| formula | system | method | remark | Gibbs energy of the product complex relative to the separated reactants (25 °C) [kJ/mol] |
|---|---|---|---|---|
| Si–N bond-breaking reaction between HF and Si(NH2)(OH)2-N(SiH3)2 (silicon nitride in the cluster approximation) under aqueous conditions | 3 further explicit waters, etchant at 1 mol/L, associative path | PBE0-D3(BJ)/SMD//B3LYP-D4 | this method missed its lab check | -63.1 |